{"compound": "AuCuIn2O4", "space_group": "C2/m", "system": "-2.4% uniaxial strain along [100]", "method": "MACE-MPA-0+D3(BJ) (machine-learned potential)", "energy relative to the unstrained cell [meV/atom]": 4.078, "uniaxial stress, positive in tension [GPa]": -3.490}
{"compound": "MoWO6", "system": "nanosheet, biaxial in-plane strain ε = +1.5%", "method": "LDA", "energy relative to the unstrained cell [meV/atom]": 6.142, "mean in-plane stress, positive in tension [N/m]": 3.548}
{"compound": "sodium lanthanum titanate (NaLaTi2O6)", "space_group": "No. 38", "system": "+5.4% shear, axes [010] and [001]", "method": "PBE", "energy relative to the unstrained cell [meV/atom]": 5.733}
{"compound": "beta-bismuth(I) iodide", "system": "+0.5% equibiaxial strain in (100)", "method": "rev-vdW-DF2", "energy relative to the unstrained cell [meV/atom]": 0.182, "mean in-plane stress, positive in tension [GPa]": 0.155}
{"compound": "SnTi2", "space_group": "No. 194", "system": "+1% (0001) biaxial strain, out-of-plane dimension fixed", "method": "PET-OMat-S (machine-learned potential)", "energy relative to the unstrained cell [meV/atom]": 3.375, "mean in-plane stress, positive in tension [GPa]": 2.834}
{"compound": "calcium difluoride (CaF2)", "space_group": "No. 62", "system": "-3% [010] uniaxial strain, lateral dimensions fixed", "method": "r2SCAN", "energy relative to the unstrained cell [meV/atom]": 5.879, "uniaxial stress, positive in tension [GPa]": -4.404}
{"compound": "TiZrBa2O6", "space_group": "No. 123", "system": "-1% equibiaxial strain in (001)", "method": "rigid-ion Morse (force field)", "energy relative to the unstrained cell [meV/atom]": 3.012, "mean in-plane stress, positive in tension [GPa]": -3.576}
{"compound": "perovskite potassium zinc trifluoride", "space_group": "No. 221", "system": "uniaxial strain ε = -2.25% along [001]", "method": "PET-OMat-S (machine-learned potential)", "energy relative to the unstrained cell [meV/atom]": 2.256, "uniaxial stress, positive in tension [GPa]": -2.311}
{"compound": "Ni5Ge3", "space_group": "No. 15", "system": "-1% equibiaxial strain in (100)", "method": "PET-MAD-S 1.6 (machine-learned potential)", "energy relative to the unstrained cell [meV/atom]": 1.672, "mean in-plane stress, positive in tension [GPa]": -2.214}
{"compound": "MoSSe", "system": "nanosheet, uniaxially strained by +1.2% along a shortest lattice vector", "method": "PBE", "energy relative to the unstrained cell [meV/atom]": 1.362, "uniaxial stress, positive in tension [N/m]": 1.289}
{"compound": "Ag2Se", "space_group": "P212121", "system": "-1.5% biaxial strain in the (001) plane", "method": "PBEsol", "energy relative to the unstrained cell [meV/atom]": 1.496, "mean in-plane stress, positive in tension [GPa]": -0.771}
{"compound": "Bi5GaIn4", "space_group": "No. 160", "system": "+2.25% (0001) biaxial strain, out-of-plane dimension fixed", "method": "PBE", "energy relative to the unstrained cell [meV/atom]": 8.517, "mean in-plane stress, positive in tension [GPa]": 1.458}